r2SCAN meta-GGA gives an O atom (bonded to 2 In and 1 Ga; 3.30 Å from the defect) at an O vacancy (charge +2; the missing O was bonded to 2 In, 1 Ga and 1 Zn; nearest metals Ga at 2.1 Å, Zn at 2.4 Å, In at 2.4 Å, In at 2.7 Å and Ga at 3.0 Å) in non-crystalline In–Ga–Zn oxide with [In]:[Ga]:[Zn] = 2:1:2 (remark: such values missed their lab check; a learned potential made the glass; includes a lasting rearrangement of the glass) a C_Q(¹⁷O) of 4.56 MHz and a ηQ of 0.11.